{"formula": "hafnium diselenide (HfSe₂)", "case": "atomically thin sheet, two layers, parallel, Se over Se", "xc": "LDA", "interlayer binding energy Eb of the two sheets [J/m^2]": 0.107}
{"formula": "gallium(II) sulfide (GaS)", "case": "atomically thin sheet, two layers, turned 180°, S over a hollow", "xc": "LDA", "ionization energy [eV]": 6.14}
{"formula": "WSeTe", "case": "sheet, two layers, turned 180°, Se over W", "xc": "r2SCAN+rVV10", "remark": "doubtful", "ionization energy [eV]": 4.11}
{"formula": "LaScTaNbO8", "sg": "Cm", "case": "2 + 2 superlattice", "xc": "GGA-PBEsol", "mean atomic volume [Å³ per atom]": 13.3}
{"formula": "ZrTiSi₂", "sg": "Pmc2₁", "case": "4 + 4 superlattice", "xc": "GGA-PBEsol", "mean atomic volume [Å³ per atom]": 16.0}
{"formula": "Si₃Sn", "sg": "P3m1", "xc": "HSE", "calculated band gap [eV]": 0.46}
{"formula": "MgCdO₂", "sg": "P4̄m2", "xc": "WC", "enthalpy of formation [eV per atom]": -1.87}
{"formula": "SnTiSe₄", "sg": "I4̄", "xc": "SevenNet-0+D3(BJ) (machine-learned potential)", "remark": "doubtful: it relaxed to a cell whose proportions differ from the given one's by over 8%", "second-order elastic constant C44 [GPa]": 11.91, "highest Γ-point phonon frequency of the simulation cell [cm^-1]": 341.0}
{"formula": "WAlN2", "sg": "P3m1", "xc": "LDA", "density of electronic states g(E) within roughly 0.4 eV on either side of the Fermi level [states/eV per atom]": 0.544}
{"formula": "Mo₂Co₃Pt₃", "sg": "P4̄m2", "xc": "GGA-PBE", "remark": "doubtful", "density of electronic states g(E) within roughly 0.4 eV on either side of the Fermi level [states/eV per atom]": 1.218}
{"formula": "AlGaNP", "sg": "Pm", "case": "2 + 2 superlattice", "xc": "MACE-MPA-0 (machine-learned potential)", "mean atomic volume [Å³ per atom]": 15.6}
{"formula": "Ag₂MnCoO₄", "sg": "P6̄m2", "case": "2 + 2 superlattice", "xc": "GGA-PBEsol", "enthalpy of formation [eV per atom]": -1.00}